DFT results

(0001)-oriented wurtzite Al$_{0.67}$Sc$_{0.33}$N between shorted (111)-oriented platinum electrodes, 8 cation planes thick, ordered alloy with zigzag chains of the rarer cation, fcc Pt strained to fit the film, single domain, with 1 N added for each outermost cation at its top interface, polarized away from the top interface
functional: PBEsol on r²SCAN+rVV10 geometries
remark: not checked against measurements; an interface reacted; includes any change in the interface's reconstruction
energy change from the stoichiometric interface (relative to N2 at 0 K, uncorrected): 1.32 eV per N added

a shorted capacitor of polar (Pca21) Hf0.5Zr0.5O2 (001) between Ti-ended TiN(111) electrodes, 8 cation planes thick, ordered alloy, rock-salt TiN strained to fit the film, abrupt single-domain model, polarization counted from cubic fluorite, with 1/2 N added for each outermost cation at its top interface, polarized toward the top interface
functional: LDA on r²SCAN+rVV10 geometries
remark: not checked against measurements; the reference film became distorted at an interface; includes any change in the interface's reconstruction
energy change from the stoichiometric interface (relative to N2 at 0 K, uncorrected): -3.88 eV per N added

a shorted capacitor of wurtzite Al0.67Sc0.33N (0001) between Mo(110) electrodes, 8 cation planes thick, ordered alloy with zigzag chains of the rarer cation, bcc Mo strained to fit the film, abrupt single-domain model, with 2/3 N added for each outermost cation at its top interface, polarized toward the top interface
functional: LDA on r²SCAN+rVV10 geometries
remark: not checked against measurements; includes any change in the interface's reconstruction
energy change from the stoichiometric interface (relative to N2 at 0 K, uncorrected): -2.25 eV per N added